Simulation summary

Task: estimate the r2SCAN+SOC result for a substitutional hafnium impurity at the niobium site (5-fold site) in gamma-Nb4N3 (I4/mmm) (1 in 20).
Answer: ΔE_sub -1.2 eV

Task: estimate the DFT-HSE06 result for a substitutional phosphorus impurity at the selenium site in ordered InSe0.5S0.5 (P-6m2) (25% P) (remark: doubtful).
Answer: total magnetic moment per cell 0.125 Bohr magnetons and largest local magnetic moment (spin contribution) 0.030 Bohr magnetons

Task: estimate the DFT-r2SCAN result for a (10-10)-oriented V5Nb surface (P-3m1) (3.7 Å film).
Answer: electronic density of states near the Fermi level (within about 0.2 eV) 1.470 states/eV per atom

Task: estimate the r2SCAN+rVV10+SOC result for a substitutional indium impurity at the germanium site in GeSb4Se4 (P-3m1) (1 in 4) (remark: doubtful: it includes the strain energy of another functional's geometry).
Answer: ΔE_sub -0.7 eV

Task: estimate the HSE12s result for the (110) surface of CaMgY2 (P4/mmm) (7.9 Å film) (remark: doubtful: it includes the strain energy of another functional's geometry).
Answer: γ_surf 0.8 J m⁻²

Task: estimate the DFT-PBEsol result for a substitutional vanadium impurity at the chromium site (site 2 of 2) in CrTiN2 (P-3m1) (1 in 12) (remark: not the ground state; doubtful).
Answer: ΔE_sub -1.8 eV

Q: What does PET-OMat-S (machine-learned potential) give for Hf4ScN4 (I4/m)?
A: The cell volume per atom is 13 Å3/atom.

Q: What does r2SCAN+D3(BJ) give for Zn4Cu4Ca (I4/m)?
A: The formation energy from the elements is -0.1 eV per atom.